First-principles data

crystal  symmetry  case  method  remark  result
the transition state of the gas-phase abstraction Hf(CH3O)4 + NH2 → Hf(CH3O)3(HCHO) + NH3  -  doublet path  ωB97X-D3(BJ)  -  unsigned imaginary frequency ν_i 897 cm^-1; hafnium–nitrogen interatomic distance for the additional bond joining the reactants 2.41 Å; Mayer bond index of the additional Hf–N bond joining the two reactants 0.31; q_Hirshfeld (first reactant fragment) -0.10 e; summed atomic spin populations Σρ_spin of the reactant 1 fragment 0.39
magnesium fluoride  P42/mnm  rutile type, shear system (010)[001], other stress components held at zero  GGA-PBEsol  not checked against measurements  engineering shear strain γ at the ideal shear strength 36.8 %
H adatom on Al/Sc-terminated Al3Sc(111) pre-dosed with CH3 at 8.6 nm⁻²  -  slab area 1.16 × 10⁻¹⁴ cm² per cell  optB88-vdW//rev-vdW-DF2  the same calculation in rev-vdW-DF2 missed its lab check on clean surfaces  formation energy w.r.t. H2 gas -0.37 eV; change in adsorption energy relative to the clean surface (positive = weaker binding) 0.07 eV
amorphous SiO_x network with stoichiometry x = 1.5 (represented by Si44O66)  -  reaction Si-Si + H2 → Si-H + H-Si of one molecule with one Si-Si bond, at one 2.41 Å bond picked as typical, with the attacked Si bonded to 4 Si, and the leaving Si to 2 O and 2 Si at angles of 102°, 110° and 118° to the bond  r2SCAN+rVV10  the glass is a bond-switching model; other bonds change too  ZPE correction to the TS energy (relative to the gas-phase molecule and the empty glass) 0.09 eV